DFT results

KSi2N3 (space group Cmc21) / DD-r2SCANH / DD-r²SCANH direct–fundamental gap difference E$_{g}$,dir − E$_{g}$: 0.43 eV
Na3BiMg2O6 (space group C2/m) / DD-r2SCANH with spin-orbit coupling / DD-r²SCANH direct–fundamental gap difference E$_{g}$,dir − E$_{g}$: 0.16 eV
Na$_{2}$H$_{2}$S$_{3}$O$_{10}$F$_{2}$ (space group P2$_{1}$2$_{1}$2) / DD-r2SCANH / DD-r²SCANH direct–fundamental gap difference E$_{g}$,dir − E$_{g}$: 0.25 eV
Rb2CuRhCl6 (space group Fm-3m) / DD-r2SCANH with spin-orbit coupling / DD-r²SCANH direct–fundamental gap difference E$_{g}$,dir − E$_{g}$: 0.52 eV
Li3AuO3 (space group P42/mnm) / DD-r2SCANH with spin-orbit coupling / DD-r²SCANH direct–fundamental gap difference E$_{g}$,dir − E$_{g}$: 0.19 eV
KAsO3 (space group P212121) / DD-r2SCANH with spin-orbit coupling / DD-r²SCANH direct–fundamental gap difference E$_{g}$,dir − E$_{g}$: 0.05 eV
LuCuO2 (space group P63/mmc) / DD-r2SCANH with spin-orbit coupling / DD-r²SCANH direct–fundamental gap difference E$_{g}$,dir − E$_{g}$: 0.18 eV
LiN3 (space group C2/m) / DD-r2SCANH / DD-r²SCANH direct–fundamental gap difference E$_{g}$,dir − E$_{g}$: 0.55 eV
BiB3S6 (space group R3) / DD-r2SCANH with spin-orbit coupling / DD-r²SCANH direct–fundamental gap difference E$_{g}$,dir − E$_{g}$: 0.04 eV
tetragonal Cs₂CaHfTe₄ (space group I4̄2m) / DD-r2SCANH with spin-orbit coupling / DD-r²SCANH direct–fundamental gap difference E$_{g}$,dir − E$_{g}$: 0.00 eV
CsIO$_{3}$ (space group R3m) / DD-r2SCANH with spin-orbit coupling / DD-r²SCANH direct–fundamental gap difference E$_{g}$,dir − E$_{g}$: 0.00 eV
K$_{2}$MoO$_{4}$ (space group C2/m) / DD-r2SCANH with spin-orbit coupling / DD-r²SCANH direct–fundamental gap difference E$_{g}$,dir − E$_{g}$: 0.15 eV
Sr$_{2}$PbO$_{4}$ (space group Pbam) / DD-r2SCANH with spin-orbit coupling / DD-r²SCANH direct–fundamental gap difference E$_{g}$,dir − E$_{g}$: 0.21 eV
Rb2PtSe2 (space group Immm) / DD-r2SCANH with spin-orbit coupling / DD-r²SCANH direct–fundamental gap difference E$_{g}$,dir − E$_{g}$: 0.54 eV
LiB$_{3}$O$_{5}$ (space group C222$_{1}$) / DD-r2SCANH / DD-r²SCANH direct–fundamental gap difference E$_{g}$,dir − E$_{g}$: 0.05 eV
RbGeO(PO4) (space group Pna21) / DD-r2SCANH with spin-orbit coupling / DD-r²SCANH direct–fundamental gap difference E$_{g}$,dir − E$_{g}$: 0.00 eV